Computed values

TaBr/Al-terminated Al$_{3}$Ta(110) with an Ta precoverage of 17.9 nm⁻², surface cell area 1.4 nm²
functional: rev-vdW-DF2
shortest Ta_ads–Ta_surf distance: 2.65 angstrom
d(Br_ads–Ta_surf), shortest: 2.83 angstrom
Ta–Br bond distance in the adsorbate: 2.94 angstrom

TaF$_{5}$/Si-terminated TaSi$_{2}$(10$\bar{1}$2) with an Ta precoverage of 17.7 nm⁻², surface cell area 1.53 nm²
functional: rev-vdW-DF2
remark: an adsorbed state may be short-lived; the layer has a lower arrangement that the search missed
shortest Ta_ads–Ta_surf distance: 2.68 angstrom
d(F_ads–Ta_surf), shortest: 2.02 angstrom
r$_{max}$(Ta–F), adsorbate-internal bonds: 2.20 angstrom